Interstitial O in lithium uranium oxide Li4UO5 (I4/m) (at the allowed chemical potentials that minimize its formation energy) was studied in r²SCAN with HSE06 band edges, where its formation energy with Fermi level at valence band top (charge +2) equals 1.40 eV. Substitutional vanadium on the Te site in tetragonal lead(II) tellurite (at the allowed chemical potentials that minimize its formation energy) was studied in r²SCAN with HSE06 band edges (remark: further charges may be stable), where its formation energy with Fermi level at valence band top (charge +1) equals -1.47 eV and its formation energy with Fermi level at valence band top (charge -1) equals 5.38 eV. Within r²SCAN with HSE06 band edges, substitutional Pb on the Bi site in tetragonal scheelite bismuth orthovanadate (at the allowed chemical potentials that minimize its formation energy) is found to have a formation energy with Fermi level at valence band top (charge +1) of 0.16 eV. Substitutional Nb on the W site in scandium tungsten oxide Sc6WO12 (R-3) (at the allowed chemical potentials that minimize its formation energy) was studied in r²SCAN with HSE06 band edges, where its formation energy with Fermi level at valence band top (charge -1) equals 2.61 eV. Al on Ga's site in Ag2GaAlO4 (P-3m1) (in equilibrium with the phases into which the crystal would decompose) was studied in r²SCAN with HSE06 band edges, where its formation energy with Fermi level at valence band top (charge 0) equals -0.04 eV. V on Nb's site in Ba2Nb2O7 (Cmc21) (site 4a at 0 0.34 0.45, in the growth that favours it most) was studied in r²SCAN with HSE06 band edges, where its formation energy with Fermi level at valence band top (charge +1) equals -0.09 eV, its formation energy with Fermi level at valence band top (charge 0) equals 0.99 eV, its formation energy with Fermi level at valence band top (charge -1) equals 4.24 eV and its formation energy with Fermi level at valence band top (charge -2) equals 9.23 eV. Within r²SCAN with HSE06 band edges, substitutional Zr on the Sc site in LiScO2 (lithium scandium oxide) (I41/amd) (at the allowed chemical potentials that minimize its formation energy) (remark: further charges may be stable) is found to have a formation energy with Fermi level at valence band top (charge 0) of 0.75 eV. Substitutional La on the Ba site in Ba1 Mg1 O7 Si2 Sr1 (P21) (at the allowed chemical potentials that minimize its formation energy) was studied in r²SCAN with HSE06 band edges (remark: further charges may be stable), where its formation energy with Fermi level at valence band top (charge +1) equals -3.98 eV. Within r²SCAN with HSE06 band edges, substitutional Cl on the O site in Ruddlesden-Popper dibarium stannate (4e site at (0, 0, 0.16), most favorable growth conditions for the defect) (remark: further charges may be stable) is found to have a formation energy with Fermi level at valence band top (charge +1) of -1.20 eV. S on N's site in ZnAlON (Pmc21) (in equilibrium with the phases into which the crystal would decompose) was studied in r²SCAN with HSE06 band edges, where its formation energy with Fermi level at valence band top (charge +1) equals 0.24 eV. Y on the Ba site in double perovskite Ba2YSbO6 (Fm-3m) (at the allowed chemical potentials that minimize its formation energy) was studied in r²SCAN with HSE06 band edges (remark: further charges may be stable), where its formation energy with Fermi level at valence band top (charge +1) equals -1.00 eV, its formation energy with Fermi level at valence band top (charge -1) equals 7.46 eV, its formation energy with Fermi level at valence band top (charge -2) equals 12.60 eV and its formation energy with Fermi level at valence band top (charge -3) equals 16.50 eV. Within r²SCAN with HSE06 band edges, substitutional vanadium on the Hf site in ordered CaHf0.5Zr0.5O3 (P21/c) (at the allowed chemical potentials that minimize its formation energy) is found to have a formation energy with Fermi level at valence band top (charge +1) of -2.16 eV, a formation energy with Fermi level at valence band top (charge 0) of 0.60 eV, a formation energy with Fermi level at valence band top (charge -1) of 4.03 eV and a formation energy with Fermi level at valence band top (charge -2) of 8.58 eV. Within r²SCAN with HSE06 band edges, interstitial Sr in rock-salt strontium monoxide (at the allowed chemical potentials that minimize its formation energy) (remark: further charges may be stable) is found to have a formation energy with Fermi level at valence band top (charge +2) of -1.35 eV. Ba on the Mg site in Ba1 C4 Mg3 O12 (R32) (at the allowed chemical potentials that minimize its formation energy) was studied in r²SCAN with HSE06 band edges (remark: further charges may be stable), where its formation energy with Fermi level at valence band top (charge +1) equals 0.70 eV and its formation energy with Fermi level at valence band top (charge 0) equals 2.03 eV. Within r²SCAN with HSE06 band edges, substitutional Si on the Zr site in baddeleyite (zirconium oxide) (at the allowed chemical potentials that minimize its formation energy) (remark: further charges may be stable) is found to have a formation energy with Fermi level at valence band top (charge +4) of -0.78 eV, a formation energy with Fermi level at valence band top (charge +3) of -0.10 eV and a formation energy with Fermi level at valence band top (charge +2) of 0.53 eV. Within r²SCAN with HSE06 band edges, substitutional vanadium on the Y site in O10 Si3 Sr1 Y2 (P-1) (Wyckoff position 2i (0.34, 0.24, 0.69), at the chemical potential limit that most favours the defect) is found to have a formation energy with Fermi level at valence band top (charge +2) of -3.63 eV, a formation energy with Fermi level at valence band top (charge +1) of -2.17 eV, a formation energy with Fermi level at valence band top (charge 0) of 0.40 eV, a formation energy with Fermi level at valence band top (charge -1) of 4.93 eV and a formation energy with Fermi level at valence band top (charge -2) of 11.81 eV. Within r²SCAN with HSE06 band edges, interstitial O in ordered Zr0.5Ti0.5O2 (P2/c) (at the allowed chemical potentials that minimize its formation energy) (remark: further charges may be stable) is found to have a formation energy with Fermi level at valence band top (charge +2) of 0.92 eV. La on the Al site in rhombohedral lanthanum aluminum oxide (at the allowed chemical potentials that minimize its formation energy) was studied in r²SCAN with HSE06 band edges, where its formation energy with Fermi level at valence band top (charge +2) equals 3.59 eV and its formation energy with Fermi level at valence band top (charge 0) equals 5.56 eV. Within r²SCAN with HSE06 band edges, interstitial O in calcium tin oxide Ca6SnO8 (Fm-3m) (at the allowed chemical potentials that minimize its formation energy) is found to have a formation energy with Fermi level at valence band top (charge +2) of 0.41 eV. Interstitial Hf in ordered Hf0.5Zr0.5O2 (P-4m2) (at the allowed chemical potentials that minimize its formation energy) was studied in r²SCAN with HSE06 band edges (remark: further charges may be stable), where its formation energy with Fermi level at valence band top (charge +3) equals -8.37 eV, its formation energy with Fermi level at valence band top (charge +1) equals -0.62 eV and its formation energy with Fermi level at valence band top (charge 0) equals 3.81 eV. The Ca vacancy in orthorhombic CaGe2O5 (at the allowed chemical potentials that minimize its formation energy) was studied in r²SCAN with HSE06 band edges, where its formation energy with Fermi level at valence band top (charge +4) equals 0.79 eV. Within r²SCAN with HSE06 band edges, substitutional Cl on the O site in potassium thallium oxide KTlO2 (R-3m) (at the allowed chemical potentials that minimize its formation energy) (remark: further charges may be stable) is found to have a formation energy with Fermi level at valence band top (charge +1) of 0.20 eV and a formation energy with Fermi level at valence band top (charge 0) of 2.24 eV. Within r²SCAN with HSE06 band edges, N on the O site in SrC2O2N2 (strontium cyanate) (R3c) (18b site (0.14, 0.43, 0.81), in equilibrium with the compound's decomposition products) is found to have a formation energy with Fermi level at valence band top (charge 0) of 1.74 eV. Within r²SCAN with HSE06 band edges, Nb on Zr's site in Hf3ZrO8 (P-1) (in the growth that favours it most) is found to have a formation energy with Fermi level at valence band top (charge +1) of -3.41 eV, a formation energy with Fermi level at valence band top (charge 0) of 0.44 eV and a formation energy with Fermi level at valence band top (charge -1) of 4.89 eV.